Calculated properties

DFT-PBEsol predicts that Sc4CSeS2 (P-1) (+1.2% biaxial strain in the (001) plane) has a density of states within about 0.4 eV of the Fermi level of 0.332 states/eV per atom, an energy relative to the unstrained cell of 3.133 meV/atom and a mean in-plane stress, positive in tension of 2.489 GPa.
DFT-r2SCAN predicts that orthorhombic GaMnNO (Pca21) (remark: not the ground state) has a mean electron mass of 0.18 electron masses.
MS-PBEl gives trigonal Ti2PbSr3O9 (P-3m1) a hole mass (harmonic mean over directions) of 1.194 m_e.
DFT-PBEsol predicts that monoclinic GaCdAgTe2Se (Cc) (ε_biax = -1.5% in the (100) plane) has a volume of 28.8 Å³ per atom.
r2SCAN+SOC gives Ca2Al3Ga5 (P2) a volume of 20.3 Å³ per atom.
SevenNet-l3i5 (machine-learned potential) predicts that rhombohedral Fe2PdCo5 (R3m) has a volume of 11.8 Å³ per atom.
r2SCAN+D3(BJ) predicts that rhombohedral AsSe2 (R-3m) (lattice fixed to that of SbSe2) has a density of states within about 0.2 eV of the Fermi level of 0.704 states/eV per atom.
TPSS predicts that cubic IrHfLiSi (F-43m) has a volume of 14.5 Å³ per atom.
DFT-r2SCAN predicts that hexagonal In3PtPd2Ti3 (P-62m) (+2.4% [0001] uniaxial strain) has a volume of 17.7 Å³ per atom.
TM gives hexagonal Al2Ni4HfSc (P-6m2) an energy of formation of -0.57 eV per atom.
PET-MAD-S 1.6 (machine-learned potential) gives rhombohedral CdPb6STe6 (R3m) (ε_biax = -1% in the (0001) plane) a volume of 32.5 Å³ per atom.
SevenNet-l3i5+D3(BJ) (machine-learned potential) gives MgCdBe2S4 (P3m1) a volume of 18.4 Å³ per atom.
DFT-HSE06 gives tetragonal Mn8CrVTa6 (I4/mmm) (remark: without LO-TO splitting) a top optical phonon of 350 cm⁻¹.
HSE06+D3 predicts that monoclinic C2H6Hg2O6Se2 (C2/c) (under 6 GPa) has a calculated smallest direct gap of 3.200 eV and a hole mass (harmonic mean over directions) of 1.566 m_e.
MACE-MPA-0 (machine-learned potential) gives Sc3RuIr2Al3 (P-62m) (-3.6% uniaxial strain along [0001]) an energy relative to the unstrained cell of 10.25 meV/atom and a uniaxial stress, positive in tension of -5.828 GPa.
DFT-r2SCAN predicts that tetragonal Cu4Co5 (I4/mmm) has a density of states within about 0.2 eV of the Fermi level of 0.615 states/eV per atom, a spin polarisation near the Fermi level of -58.18 % and a largest spin moment on one atom of 1.922 μB.
DFT (LDA) predicts that monoclinic C3H9ClPb (P21/m) has a mean electron mass of 0.77 electron masses.
DFT-PBEsol gives monoclinic PdPt2TeSe5 (Cm) a lattice constant a of 6.595 Å, a lattice constant b of 11.43 Å, a lattice constant c of 4.884 Å, a density of 9.191 g/cm³, a mean distance to the nearest neighbour of 2.531 Å and a β of the conventional cell of 90.19 °.
DFT-r2SCAN predicts that VSn (P6/mmm) (+2% biaxial strain in the (10-10) plane) has a lattice constant c of 4.715 Å, a density of 6.941 g/cm³, a mean distance to the nearest neighbour of 2.750 Å, a shortest distance from V to its first shell of neighbours of 2.709 Å, a longest distance from V to its first shell of neighbours of 2.838 Å and a strain normal to the (10-10) plane of -1.189 %.
OFR2 gives tetragonal Al2Hg5 (I4/mmm) (under 2.5 GPa) a density of states within about 0.2 eV of the Fermi level of 0.355 states/eV per atom.
HSE12 gives scheelite GdAsO4 (lattice fixed to that of GdTaO4) a mean electron mass of 0.42 electron masses.
DFT-HSE06 predicts that tetragonal Sn2ZrHfAs2 (P4mm) has a calculated band gap of 0.00 eV.
DFT-r2SCAN gives orthorhombic Au6Pd2Ru (Immm) (remark: doubtful) an energy of formation of 0.09 eV per atom.
DFT-PBEsol gives rhombohedral BiInLiCs (R3m) a shear modulus (Hill average) of 10.32 GPa, a Young's modulus (Hill average) of 25.84 GPa, an elastic constant C11 of 33.59 GPa, an elastic constant C12 of 11.48 GPa and an elastic constant C13 of 9.88 GPa.